DFT results

Compound & System & Functional & Remark & Result \\
\hline
Hf0.5Zr0.5O2:Y,Sc (antipolar Pbca, Y = 3.12% of cations, Sc = 3.12% of cations, compensating V_O = 1.56% of O sites) & stress-free, Hf15Zr15YScO63 SQS supercell, one configuration & r2SCAN+rVV10 & - & Sc effective coordination number 5.9; average bond length lav of Sc 2.119 Å; O effective coordination number 3.4; average bond length lav of O 2.139 Å \\
P42/nmc tetragonal ZrO2, Sc on 6.25% of cation sites, compensating O vacancies on 1.56% of O sites & -3% biaxial strain relative to the polar phase's (001) plane, lowest-energy orientation for this phase, one Zr30Sc2O63 SQS cell & r2SCAN+rVV10 & - & Sc effective coordination number 6.1; average bond length lav of Sc 2.125 Å; Zr effective coordination number 6.7; average bond length lav of Zr 2.141 Å; O effective coordination number 3.4; average bond length lav of O 2.141 Å \\
monoclinic (P21/c) Hf0.5Zr0.5O2 with Sc on 6.25% of the cation sites and compensating vacancies on 1.56% of the O sites & clamped to the polar phase's (001) plane at +1% biaxial strain, in its own lowest orientation, one quasi-random Hf15Zr15Sc2O63 cell & r2SCAN+rVV10 & - & Sc effective coordination number 6.2; average bond length lav of Sc 2.137 Å; Hf effective coordination number 6.7; average bond length lav of Hf 2.132 Å; Zr effective coordination number 6.7; average bond length lav of Zr 2.144 Å \\
Sc/P co-substituted Pca2₁ HfO2 (Sc on 9.38% of cation sites, P on 9.38% of cation sites) & stress-free, Hf26Sc3P3O64 SQS supercell, one configuration & r2SCAN+rVV10 & - & Sc effective coordination number 6.1; average bond length lav of Sc 2.139 Å; Hf effective coordination number 6.3; average bond length lav of Hf 2.113 Å; P effective coordination number 4.0; average bond length lav of P 1.564 Å \\
polar Pca2₁ ZrO2 containing Sc on 6.25% of cation sites together with compensating O-site vacancies on 1.56% of O sites & stress-free, Zr30Sc2O63 SQS supercell, one configuration & r2SCAN+rVV10 & - & Sc effective coordination number 6.2; average bond length lav of Sc 2.139 Å; Zr effective coordination number 6.7; average bond length lav of Zr 2.143 Å; O effective coordination number 3.4; average bond length lav of O 2.142 Å \\
Hf0.5Zr0.5O2 in the tetragonal P42/nmc structure with Sc replacing 6.25% of the cations and F replacing 3.12% of the anions & stress-free, Hf15Zr15Sc2O62F2 SQS supercell, one configuration & r2SCAN+rVV10 & - & Sc effective coordination number 6.1; average bond length lav of Sc 2.115 Å; Hf effective coordination number 6.4; average bond length lav of Hf 2.130 Å; Zr effective coordination number 6.8; average bond length lav of Zr 2.156 Å \\
antipolar orthorhombic (Pbca) HfO2 with Sc on 12.5% of the cation sites and F on 6.25% of the anion sites & stress-free, one quasi-random Hf28Sc4O60F4 cell & r2SCAN+rVV10 & - & Sc effective coordination number 7.0; average bond length lav of Sc 2.147 Å; Hf effective coordination number 6.8; average bond length lav of Hf 2.130 Å; O effective coordination number 3.5; average bond length lav of O 2.127 Å \\
Sc/Nb co-substituted Pca2₁ ZrO2 (Sc on 3.12% of cation sites, Nb on 3.12% of cation sites) & stress-free, Zr30ScNbO64 SQS supercell, one configuration & r2SCAN+rVV10 & - & Sc effective coordination number 6.7; average bond length lav of Sc 2.163 Å; Zr effective coordination number 6.7; average bond length lav of Zr 2.145 Å; Nb effective coordination number 6.4; average bond length lav of Nb 2.042 Å \\
monoclinic (P21/c) HfO2 with Sc on 12.5% of the cation sites and compensating vacancies on 3.12% of the O sites & clamped to the polar phase's (111) plane at +2% biaxial strain, in its own lowest orientation, one quasi-random Hf28Sc4O62 cell & r2SCAN+rVV10 & - & Sc effective coordination number 6.1; average bond length lav of Sc 2.120 Å; Hf effective coordination number 6.5; average bond length lav of Hf 2.117 Å; O effective coordination number 3.4; average bond length lav of O 2.116 Å \\
polar orthorhombic (Pca21) Hf0.5Zr0.5O2 with Sc on 12.5% of the cation sites and compensating vacancies on 3.12% of the O sites & (111) film at +2% biaxial strain, one quasi-random Hf14Zr14Sc4O62 cell & r2SCAN+rVV10 & the polar phase is strongly distorted & Sc effective coordination number 5.9; average bond length lav of Sc 2.138 Å; Hf effective coordination number 6.5; average bond length lav of Hf 2.131 Å; Zr effective coordination number 6.4; average bond length lav of Zr 2.146 Å \\
P42/nmc tetragonal Hf0.25Zr0.75O2, Sc on 6.25% of cation sites, compensating O vacancies on 1.56% of O sites & stress-free, Zr23Hf7Sc2O63 SQS supercell, one configuration & r2SCAN+rVV10 & - & Sc effective coordination number 6.4; average bond length lav of Sc 2.151 Å; Zr effective coordination number 6.8; average bond length lav of Zr 2.159 Å; Hf effective coordination number 6.6; average bond length lav of Hf 2.136 Å \\
Sc/Nb co-substituted Pca2₁ HfO2 (Sc on 12.5% of cation sites, Nb on 12.5% of cation sites) & stress-free, Hf24Sc4Nb4O64 SQS supercell, one configuration & r2SCAN+rVV10 & - & Sc effective coordination number 6.6; average bond length lav of Sc 2.151 Å; Hf effective coordination number 6.8; average bond length lav of Hf 2.127 Å; Nb effective coordination number 6.5; average bond length lav of Nb 2.040 Å \\